Computed values

CoNiSi4 (P4/mmm); LDA (remark: doubtful: it includes the strain energy of another functional's geometry); ΔE_mix vs. Fm-3m CoSi2 and Fm-3m NiSi2 -42.12 meV atom⁻¹